Crystal & Symmetry & System & Functional & Result \\
\hline
3R-WSe$_{2}$ & - & - & r²SCAN+D4 & mean electron mass 0.57 m_e \\
PdTeI & #131 & - & r²SCAN+rVV10 & net moment 0.00 μB/atom \\
LuBe$_{2}$Si$_{2}$ & #139 & - & r²SCAN & energy of formation -0.27 eV/atom \\
BiBrF$_{2}$ & #59 & - & vdW-DF-cx & volume 21.3 Å³/atom \\
TiNbN$_{2}$ & #166 & - & r²SCAN & density 6.94 g/cm³; energy above competing phases 99 meV/atom; cohesive energy 6.71 eV/atom; states at Fermi level 0.41 per eV per atom \\
CaY$_{5}$P$_{4}$ & #164 & - & GGA-PBEsol & net moment 0.00 μB/atom \\
RuRhSb$_{2}$ & #11 & - & r²SCAN & net moment 0.00 μB/atom \\
LiYMo2O8 & I-4 & - & r²SCAN+U & quadrupole coupling of ⁷Li 0.034 MHz \\
CaAgBi & Pnnm & - & r²SCAN & net moment 0.00 μB/atom \\
LiCu$_{2}$S$_{2}$ & #115 & - & GGA-PBEsol & phonon-limited resistivity at 300 K along the best direction 27.31 μΩ cm; ratio of the highest to the lowest resistivity by direction 8.56; phonon-limited resistivity at 77 K by Ziman's formula 5.00 μΩ cm; rise of the phonon-limited resistivity with temperature at 300 K 0.38 % per K; Drude lifetime of the electrons at 300 K 18.5 fs; plasma energy in PBEsol 2.61 eV \\
Hf5Se2S13 & P21/m & - & HSE06+D3 & net moment 0.00 μB/atom \\
K$_{2}$LiCoCl$_{6}$ & #164 & - & r²SCAN+rVV10 & computed band gap 1.85 eV \\
CaZnGeO$_{4}$ & #82 & - & r²SCAN & energy of formation -2.19 eV/atom \\
dolomite-type BaTi(BO$_{3}$)$_{2}$ & - & temperature: 300 & r²SCAN & lattice thermal conductivity in its best direction at 300 K by the Boltzmann equation in r2SCAN 3.45 W/(m K); lattice thermal conductivity in its worst direction at 300 K by the Boltzmann equation in r2SCAN 0.86 W/(m K); ratio of the best direction's lattice thermal conductivity to the worst's at 300 K by the Boltzmann equation in r2SCAN 4.02; mean lattice thermal conductivity with one isotope of each element at 300 K by the Boltzmann equation in r2SCAN 2.62 W/(m K); mean width of the phonons, as a share of their frequency, in r2SCAN at 300 K 5.2 %; free path beyond which half of the heat is carried at 300 K by the Boltzmann equation in r2SCAN 2.1 nm \\
Cs3BiO4 & Pmmn & - & r²SCAN+rVV10 & energy of formation -1.44 eV/atom \\
MgGaSbTe & R3m & - & HSE & computed band gap 1.09 eV \\
CsKHfO3 & Cc & - & at 0 K, r²SCAN & largest clamped Pockels coefficient r 3.70 pm/V; clamped n³r in the best direction 20.1 pm/V; largest clamped n³r over the permittivity along the field 2.10 pm/V \\
Na$_{4}$AlGe & #129 & - & r²SCAN & density 1.80 g/cm³; energy above competing phases 24 meV/atom; states at Fermi level 0.30 per eV per atom \\
α-ZrNCl & #59 & - & r²SCAN+D4 & mean electron mass 0.57 m_e \\
Na$_{2}$MgSiS$_{4}$ & #7 & - & r²SCAN & energy of formation -1.29 eV/atom \\
BaGe & Cmcm & - & r²SCAN & density 5.27 g/cm³; energy above competing phases -30 meV/atom; cohesive energy 3.68 eV/atom; states at Fermi level 0.23 per eV per atom \\
Y$_{2}$O$_{2}$(O$_{2}$) & #12 & - & HSE & energy of formation -2.97 eV/atom \\
B2 ReAl & - & - & r²SCAN & net moment 0.00 μB/atom \\
LaB$_{2}$N$_{3}$ & #189 & - & r²SCAN & density 4.88 g/cm³; energy above competing phases 16 meV/atom; cohesive energy 6.60 eV/atom \\